With r²SCAN+rVV10, we obtain for Cu4(SO4)Te [P-1] a total magnetic moment per atom of 0.0 μB/atom.

Calculations on tetragonal Ba4TiTa3O12 [P4/mmm, No. 123] with PBEsol yield a total magnetic moment per atom of 0.0 μB/atom.

With r2SCAN, we obtain for orthorhombic Y2MgO4 [Imm2, No. 44] a total magnetic moment per atom of 0.0 μB/atom.

Calculations on tetragonal HgBe3O4 [I-42m, No. 121] with r²SCAN+rVV10 yield a total magnetic moment per atom of 0.0 μB/atom.

With r2SCAN, we obtain for orthorhombic Ba2NiAs2 [Immm, No. 71] a total magnetic moment per atom of 0.0 μB/atom.

Calculations on orthorhombic CuMgAlTe3 [P222, No. 16] with r²SCAN+rVV10 yield a total magnetic moment per atom of 0.0 μB/atom.

Calculations on triclinic BaTi2O4 [P-1, No. 2] with r²SCAN+U yield a total magnetic moment per atom of 0.0 μB/atom.

Calculations on triclinic SbI2Cl7 [P-1, No. 2] with optB86b-vdW yield a total magnetic moment per atom of 0.0 μB/atom.

With r2SCAN, we obtain for cubic BaIr2 [P4332, No. 212] a total magnetic moment per atom of 0.0 μB/atom.

Calculations on CoFe3V2O10 [C2] with r²SCAN+U yield a total magnetic moment per atom of 0.0 μB/atom.

With r²SCAN+U+rVV10, we obtain for triclinic CrWF7 [P-1, No. 2] (remark: the magnetic order is undecided) a total magnetic moment per atom of 0.3 μB/atom.

With r²SCAN+rVV10, we obtain for rhombohedral Sn2Ge2Sb5 [R-3m, No. 166] a total magnetic moment per atom of 0.0 μB/atom.

Calculations on rhombohedral LaGa3O3 [R3m, No. 160] with r2SCAN yield a total magnetic moment per atom of 0.0 μB/atom.

Calculations on trigonal Ag3B2 [P-3, No. 147] with r2SCAN yield a total magnetic moment per atom of 0.0 μB/atom.

With r²SCAN+U, we obtain for Li12MnO7 [R-3m] a total magnetic moment per atom of 0.0 μB/atom.

With r2SCAN, we obtain for trigonal ordered Rb0.5Li0.5Cl [P3121, No. 152] a total magnetic moment per atom of 0.0 μB/atom.

Calculations on cubic Co4ZnGa3 [Im-3m, No. 229] with r2SCAN yield a total magnetic moment per atom of 0.0 μB/atom.

Calculations on V3BO [Cmcm] with PBEsol yield a total magnetic moment per atom of 0.0 μB/atom.

Calculations on monoclinic CrIr2O7 [P21/c, No. 14] with r²SCAN+rVV10 (remark: the magnetic order is undecided) yield a total magnetic moment per atom of 0.0 μB/atom.

With r2SCAN, we obtain for Ba3Cu2O5 [Cm] a total magnetic moment per atom of 0.0 μB/atom.

Calculations on trigonal MgTi(BO3)2 [P-31c, No. 163] with r²SCAN+U yield a total magnetic moment per atom of 0.0 μB/atom.

Calculations on tetragonal Mn2Fe2Co [I4/mmm, No. 139] with r2SCAN yield a total magnetic moment per atom of 0.0 μB/atom.

Calculations on tetragonal Cr4Ga17Ge4 [I4/m, No. 87] with r2SCAN yield a total magnetic moment per atom of 0.0 μB/atom.

Calculations on hexagonal Al5N4 [P63mc, No. 186] with r2SCAN yield a total magnetic moment per atom of 0.0 μB/atom.

Calculations on Cu2NiIn [Pmmn] with r2SCAN yield a total magnetic moment per atom of 0.0 μB/atom.

With r2SCAN, we obtain for monoclinic Sr3Sc2P4 [C2/c, No. 15] a total magnetic moment per atom of 0.0 μB/atom.

With r2SCAN, we obtain for Bi2ZnTiO6 [R3] a total magnetic moment per atom of 0.0 μB/atom.

With r2SCAN, we obtain for triclinic Cs5CBr4 [P-1, No. 2] a total magnetic moment per atom of 0.0 μB/atom.

Calculations on hexagonal NiSc2SbO6 [P63/m, No. 176] with r²SCAN+U+rVV10 (remark: the magnetic order is undecided) yield a total magnetic moment per atom of 0.0 μB/atom.

With r²SCAN+rVV10, we obtain for AlZrMoS5 [R3m] (remark: the magnetic order is undecided) a total magnetic moment per atom of 0.0 μB/atom.

Calculations on WFeP [P-62m] with r2SCAN yield a total magnetic moment per atom of 0.0 μB/atom.

Calculations on Cu2HgBeO5 [P2] with r²SCAN+rVV10 (remark: the magnetic order is undecided) yield a total magnetic moment per atom of 0.0 μB/atom.